Computed values

* rhombohedral La₃ZnN (0001) [R-3c], top layer La₃Zn, then N and, on the other side, top layer N, then La₃Zn: r2SCAN+rVV10 average surface energy of the two slab faces 1.18 J/m², mean direction-averaged surface stress (tensile positive) 0.7 N/m
* monoclinic Ba₄InIr₃O₁₂ (20-1) [C2/m], top layer In, then Ba and, on the other side, top layer Ba, then O: r2SCAN meta-GGA average surface energy of the two slab faces 0.85 J/m², mean direction-averaged surface stress (tensile positive) 0.4 N/m
* Pt2ZnAl [P4/mmm], (101) surface, ending in Zn over Pt and, on the other side, ending in Pt over Al: r2SCAN meta-GGA average surface energy of the two slab faces 1.56 J/m², mean direction-averaged surface stress (tensile positive) 2.7 N/m
* cubic In₃AlP₄ (110) [P-43m], top layer InAlP₂, then P and, on the other side, top layer P, then 2 In: r2SCAN meta-GGA average surface energy of the two slab faces 0.78 J/m², depth of empty surface states below the conduction band minimum 0.14 eV, mean direction-averaged surface stress (tensile positive) 0.5 N/m
* Sc3Rh3GeAs2 [P-62m], (0001) surface, ending in Sc3Ge over Rh3As2 and, on the other side, ending in Rh3As2 over Sc3Ge: r2SCAN meta-GGA average surface energy of the two slab faces 2.02 J/m², mean direction-averaged surface stress (tensile positive) 2.1 N/m
* tetragonal ZnIn₂Te₄ (103) [I-4], top layer half a plane of In, then Te: r2SCAN+rVV10 average surface energy of the two slab faces 0.57 J/m², mean direction-averaged surface stress (tensile positive) 0.2 N/m
* tetragonal Tb₂CoGa₈ (001) [P4/mmm], top layer 2 Ga, then Co and, on the other side, top layer TbGa, then 2 Ga: r2SCAN meta-GGA average surface energy of the two slab faces 1.20 J/m², mean direction-averaged surface stress (tensile positive) 2.0 N/m
* YSc3O6 [Ia-3], (110) surface, ending in O over ScO, O and 2 Y and, on the other side, ending in ScO over O and Sc2O2: r2SCAN meta-GGA average surface energy of the two slab faces 1.39 J/m², height of occupied surface states above the valence-band maximum (VBM) 0.20 eV, depth of empty surface states below the conduction band minimum 0.13 eV, mean direction-averaged surface stress (tensile positive) 0.6 N/m
* In8SbAs7 [F-43m], (111) surface, ending in half a plane of In over In and, on the other side, ending in half a plane of In over SbAs3: r2SCAN+rVV10 average surface energy of the two slab faces 0.88 J/m², mean direction-averaged surface stress (tensile positive) 1.0 N/m
* LaCu13 [Fm-3c], (111) surface, ending in half a plane of Cu over La and, on the other side, ending in half a plane of Cu over 3 Cu and Cu: r2SCAN meta-GGA average surface energy of the two slab faces 1.58 J/m², mean direction-averaged surface stress (tensile positive) 0.7 N/m
* inverse Heusler Mn₂RhGa (111), top layer Mn, then Ga and, on the other side, top layer Mn, then Rh: r2SCAN meta-GGA average surface energy of the two slab faces 1.62 J/m², mean direction-averaged surface stress (tensile positive) 1.7 N/m
* tetragonal EuRu₂Ge₂ (001) [I4/mmm], top layer Eu, then Ge and, on the other side, top layer Ge, then 2 Ru: r2SCAN meta-GGA average surface energy of the two slab faces 1.21 J/m², mean direction-averaged surface stress (tensile positive) 0.0 N/m
* CaCu5-type YCo₅ (10-11), top layer half a plane of Co, then Co and Co and, on the other side, top layer half a plane of Co, then YCo₂: r2SCAN meta-GGA average surface energy of the two slab faces 2.14 J/m², mean direction-averaged surface stress (tensile positive) 1.6 N/m
* tetragonal EuAu₂Si₂ (101) [I4/mmm], top layer Au, then Si and, on the other side, top layer Eu, then Au: r2SCAN meta-GGA average surface energy of the two slab faces 1.09 J/m², mean direction-averaged surface stress (tensile positive) 1.2 N/m
* Na2In [C2221], (001) surface, ending in half a plane of Na over Na, Na and In: r2SCAN meta-GGA average surface energy of the two slab faces 0.39 J/m², mean direction-averaged surface stress (tensile positive) 0.4 N/m
* hexagonal ScAl₃ (10-11) [P6₃/mmc], top layer half a plane of Al, then half a plane of Sc and ScAl₃ and, on the other side, top layer half a plane of Sc, then half a plane of Al and 2 Al: r2SCAN meta-GGA average surface energy of the two slab faces 1.46 J/m², mean direction-averaged surface stress (tensile positive) 1.6 N/m
* cubic Co₃Ni (110) [Pm-3m], top layer 2 Co, then CoNi and, on the other side, top layer CoNi, then 2 Co: r2SCAN meta-GGA average surface energy of the two slab faces 2.68 J/m², mean direction-averaged surface stress (tensile positive) 1.5 N/m
* monoclinic Ni₅Pt (110) [C2/m], top layer Ni, then Ni, Ni and Pt and, on the other side, top layer Ni, then Ni and Pt: r2SCAN meta-GGA average surface energy of the two slab faces 2.38 J/m², mean direction-averaged surface stress (tensile positive) 1.3 N/m
* hexagonal Pr₂Zn₆Ge₃ (11-21) [P-62m], top layer half a plane of Zn, then 4 Zn and, on the other side, top layer half a plane of Zn, then Ge: r2SCAN meta-GGA average surface energy of the two slab faces 1.07 J/m², mean direction-averaged surface stress (tensile positive) 1.2 N/m
* YCuO3 [Pnma], (010) surface, ending in half a plane of Cu over O: r2SCAN meta-GGA average surface energy of the two slab faces 1.80 J/m², height of occupied surface states above the valence-band maximum (VBM) 0.29 eV, mean direction-averaged surface stress (tensile positive) 0.3 N/m
* hexagonal LaPt₅ (10-10) [P6/mmm], top layer Pt, then 2 Pt and, on the other side, top layer LaPt, then Pt: r2SCAN meta-GGA average surface energy of the two slab faces 1.71 J/m², mean direction-averaged surface stress (tensile positive) 0.3 N/m
* orthorhombic Ca₂Cu₅Al₅ (010) [Pmmm], top layer half a plane of Al, then CaCu₂Al and, on the other side, top layer half a plane of Al, then CaCu₃: r2SCAN meta-GGA average surface energy of the two slab faces 1.38 J/m², mean direction-averaged surface stress (tensile positive) 0.5 N/m
* Nb3MoO8 [Cm], (100) surface, ending in half a plane of O over O and Nb and, on the other side, ending in half a plane of O over NbO: r2SCAN meta-GGA average surface energy of the two slab faces 1.04 J/m², mean direction-averaged surface stress (tensile positive) 1.4 N/m
* Ag2GaAlS4 [I-4], (102) surface, ending in S over Ag2GaAlS2: r2SCAN meta-GGA average surface energy of the two slab faces 0.56 J/m², height of occupied surface states above the valence-band maximum (VBM) 0.47 eV, mean direction-averaged surface stress (tensile positive) 0.3 N/m
* hexagonal LaZn₅ (0001) [P6/mmm], top layer LaZn₂, then 3 Zn and, on the other side, top layer 3 Zn, then LaZn₂: r2SCAN meta-GGA average surface energy of the two slab faces 1.21 J/m², mean direction-averaged surface stress (tensile positive) 2.2 N/m
* cubic MnAl₁₀ (110) [Fd-3m], top layer 5 Al, then 2 Al and, on the other side, top layer MnAl₅, then 5 Al: r2SCAN meta-GGA average surface energy of the two slab faces 1.07 J/m², mean direction-averaged surface stress (tensile positive) 1.5 N/m
* orthorhombic Ho₆Co₂Al (101) [Immm], top layer Al, then Co and, on the other side, top layer Co, then Ho: r2SCAN meta-GGA average surface energy of the two slab faces 1.23 J/m², mean direction-averaged surface stress (tensile positive) 0.4 N/m
* L12 Pt₃Zn (100) [Pm-3m], top layer PtZn, then 2 Pt and, on the other side, top layer 2 Pt, then PtZn: r2SCAN meta-GGA average surface energy of the two slab faces 1.89 J/m², mean direction-averaged surface stress (tensile positive) 3.0 N/m
* orthorhombic LiYbAs (100) [Pnma], top layer Yb, then Yb and, on the other side, top layer Li, then As: r2SCAN meta-GGA average surface energy of the two slab faces 1.22 J/m², mean direction-averaged surface stress (tensile positive) 1.6 N/m
* Heusler HoPd₂Sn (111), top layer Ho, then Pd and, on the other side, top layer Pd, then Sn: r2SCAN meta-GGA average surface energy of the two slab faces 1.35 J/m², mean direction-averaged surface stress (tensile positive) 2.7 N/m
* orthorhombic Y₅Ge₆ (001) [Cmmm], top layer Y₂Ge₄, then Y₃Ge₂ and, on the other side, top layer Y₃Ge₂, then Y₂Ge₄: r2SCAN meta-GGA average surface energy of the two slab faces 1.51 J/m², mean direction-averaged surface stress (tensile positive) 1.3 N/m
* rhombohedral Bi₈Se₉ (0001) [R-3m], top layer Se, then Bi, Se, Bi, Se and Bi and, on the other side, top layer Se, then Bi, Se, Bi, Se, Se, Bi, Se, Bi, Se and Bi: r2SCAN+rVV10 average surface energy of the two slab faces 0.15 J/m², work of cleavage 19.1 meV Å⁻², mean direction-averaged surface stress (tensile positive) 0.2 N/m